Simulation summary

Crystal & Symmetry & Case & Theory & Remark & Result \\
\hline
single Mo adatom on free-standing pristine monolayer h-BN under 2% biaxial tensile strain & - & - & RPBE on r2SCAN+rVV10 geometries & not checked against measurements; assumes that the spin changes freely & through-sheet diffusion barrier from where the atom lands 5.06 eV \\
OH-terminated amorphous Al₂O₃ (7.2 OH nm⁻²) & - & reaction O-H* + Ru(EtCp)2 → O-Ru(EtCp)* + EtCpH (Ru(EtCp)2 = bis(ethylcyclopentadienyl)ruthenium) at a full inhibitor layer of aniline (bound by aniline + OH* → C6H6N* + H2O; 4.5 per nm²), less one molecule per cell,, simulation cell cross-section 1.11 nm² & ωB97M-V//r2SCAN+rVV10 & not checked against measurements; a surface atom is drawn up, over an unknown barrier; from a constrained structure, not a true saddle; one patch of a glass that a learned potential made; the slab has a lower form & ΔE‡ relative to the separated reactants 4.08 eV; transition-state energy difference between the inhibited and uninhibited surfaces (inhibited − uninhibited, each at its best site) 3.05 eV \\
Cu & Fm-3m & under a constant hydrostatic pressure of 4 GPa, in tension along [100], other stresses relaxed, stress and strain counted from the hydrostatic state & GGA-PBEsol & not checked against measurements; in r2SCAN an instability sets in before the peak & tensile σ_ideal (first true-stress peak) 33.4 GPa; engineering strain at the peak of the tensile stress–strain curve 40 % \\
V_O + N near the interface of a-Al₂O₃ on bixbyite In₂O₃(001) & - & distance from interface 1 into the amorphous Al₂O₃: 5.2 Å & HSE & one site in one model & M_tot (spin) for charge state +2 1 μB; d_min of the N atom (bond to O, q = +2) 1.382 Å; IAO partial charge on N (charge state +2) -0.29 e; Hirshfeld spin population of the most spin-polarized atom, N, charge state +2 0.72 μB \\
GaN (wurtzite), In content 33.3% of cation sites & - & (0001) film, +1% epitaxial strain, one Ga₃₂In₁₆N₄₈ SQS supercell & GGA-PBEsol & not checked against measurements & longitudinal bulk acoustic wave velocity along the c axis, open circuit 6.89 km/s \\
amorphous In2O3 & - & In atom (bonded to 5 O; 3.67 Å from the defect) at interstitial H (charge -1; as H on metal; nearest metals In at 1.8 Å, In at 2.0 Å, In at 2.8 Å, In at 3.2 Å and In at 3.3 Å) & r²SCAN & such values missed their lab check, which had only other elements; a learned potential made the glass; usually not the lowest form at this charge & QCC C_Q for In-115 124 MHz; electric field gradient asymmetry parameter 0.63 \\
BAs & F-43m & in shear on (111) along [11-2], other stresses relaxed & r²SCAN & - & elastic strain energy per atom at a shear strain of 1.4% 1.0 meV/atom; elastic strain energy per atom at a shear strain of 3.5% 6.3 meV/atom; elastic strain energy per atom at a shear strain of 7% 24.4 meV/atom; elastic strain energy per atom at a shear strain of 10.5% 53.1 meV/atom; elastic strain energy per atom at a shear strain of 14% 90.9 meV/atom; elastic strain energy per atom at a shear strain of 17.5% 136.0 meV/atom \\
low-density amorphous InGaZnO₄ (5.24 g/cm³) & - & Ga atom (neighbours O at 1.86, 1.89 and 1.91 Å; H at 1.63 Å; nearest metal Zn at 2.69 Å; 1.63 Å from the defect) at an O vacancy holding one H (charge -1; as H on metal; the missing O was bonded to 1 In, 1 Ga and 1 Zn; nearest metals In at 1.5 Å, Ga at 1.7 Å, Zn at 1.9 Å, Zn at 3.4 Å and Zn at 3.4 Å) & HSE06 ΔSCF on r2SCAN geometries & not checked against measurements; a learned potential made the glass; metals trap two of the electrons, and in HSE06 such forms are almost never as stable as charge +1; without the cell's charged background, about 0.2 eV higher per unit of positive charge & E_B(Ga 2p) − ⟨E_B(Ga 2p, defect-free film)⟩ -0.03 eV \\
monoclinic ZrO₂ & - & substitutional platinum impurity at the zirconium site & G0W0@r2SCAN + r2SCAN relaxation energies & spin-orbit coupling matters here, and is left out; less sure for a partly filled d or f shell; the host's gap may be too narrow; not converged with the cell's size; not checked against measurements & (+1/0) thermodynamic transition level above the valence band edge 0.73 eV \\
unsupported 6-cation-layer (001) slab cleaved from ferroelectric o-HfO₂ (Pca21) & - & polar axis: c, cell area: 26 Å², H₂O uptake: 3 per face per cell, face labels: as-cut polarization & HSE06 on r2SCAN+rVV10 geometries & the same calculation in r2SCAN+rVV10 missed its lab check; the film left that phase as it relaxed, and what it became depends on the search; rough, as the bare film leaves this phase & reaction energy per H₂O taken up by the bare film (negative if exothermic) -0.896 eV \\
bare NiAl(110) & - & surface Al atom (bonded to 6 Ni and 4 Al, and to O of the adsorbate; level with the adsorbate-free surface's top heavy atom; one of 2 alike) beside reacted N2O (split into N2 (on Ni) and O (on Al and Ni)), coverage 1.08 per nm² & r2SCAN ΔSCF on r2SCAN+rVV10 geometries & its lab check passed, but had no case like this; its calibration, in a metal, may not carry over; other products may be lower & Al 2p3/2 binding energy (referenced to the Fermi level, calibrated to one measured line) 72.78 eV \\
the reaction NH3* → NH2* + H* on Ir(111) precovered with 7.8 NH per nm² & - & 1.03 nm² cell & harmonic transition-state theory on optB88-vdW//rev-vdW-DF2 & the same calculation in rev-vdW-DF2 missed its lab check on clean surfaces' barriers & log10(k_f/s⁻¹) at 200 °C 0.9; log10(k_f/s⁻¹) at 300 °C 2.9; log10(k_f/s⁻¹) at 400 °C 4.4; log10 of the reverse rate constant in s⁻¹ at 300 °C, per site at unit coverages 4.8; log10 of the reactive sticking probability at 300 °C, assuming no blocking by the layer -8.1 \\